Within DD-PBE0 on HSE06 geometries, a vacancy–vacancy defect pair (V_O–V_Zn) in InGaZnO4 in #10 (S = 1/2 center in charge state +1 on the O site (2 Ga + 2 Zn, d_avg = 1.99 Å), symmetry close to C1, host with ordered rows of Ga and Zn) is found to have a N↑ − N↓ summed over all Ga atoms of 0.00 electrons, a N↑ − N↓ summed over all In atoms of -0.02 electrons, a N↑ − N↓ summed over all O atoms of 1.02 electrons and a N↑ − N↓ summed over all Zn atoms of 0.00 electrons.